amorphous HfO2 layer between (001)-oriented Ti3AlC electrodes, Al atom (bonded to 7 Ti at 2.73 to 2.89 Å and 2 Hf at 2.76 to 3.02 Å; in the electrode's outer plane) in a stack by PBEsol ΔSCF on r²SCAN geometries (remark: atoms' shifts narrowly missed their lab check; one small model of the interface; the stack's own moments are left out) => Al 2p BE (vs. E_F, calibrated to one measured line) 71.99 eV
amorphous Al2O3 between TiN(001) electrodes with 5.2 more O per nm², Al atom (bonded to 4 O at 1.75 to 1.92 Å; 2.8 Å from the defect's centre; 3.3 Å into the amorphous Al2O3 from the electrode's outer plane) at an O vacancy (1.9 Å into the amorphous Al2O3 from the electrode's outer plane) in a stack by r²SCAN ΔSCF (remark: atoms' shifts narrowly missed their lab check; one small model of the interface; the stack has a lower, rebuilt form; the oxide's binding energies are probably too high) => Al 2p BE (vs. E_F, calibrated to one measured line) 74.87 eV